Q: What does PBEsol on r2SCAN geometries give for the recoil ejection of F from the surface of reconstruction of clean monoclinic HfO₂(001) in which 2 F were then put in place of O at 5.7 per nm² (kick along the outward normal to the F atom, which has 1 F-Hf bond to the surface and is outermost, 1.06 nm² cell at 0 K) (remark: not checked against measurements)?
A: The rigid dissociation energy for loss of neutral F (no atoms relaxed) is 7.58 eV.

Q: What does PBEsol on r2SCAN geometries give for the recoil ejection of H from the surface of (111)-oriented Si slab with one Si-H bond per top atom, to which 3.5 HCl per nm² is then added (kick along the outward normal to the H atom, which has 1 H-Si bond to the surface and lies 0.20 Å below the highest atom, 1.15 nm² cell at 0 K) (remark: the same calculation in r2SCAN missed its lab check on differences between elements' cohesive energies)?
A: The rigid dissociation energy for loss of neutral H (no atoms relaxed) is 3.86 eV.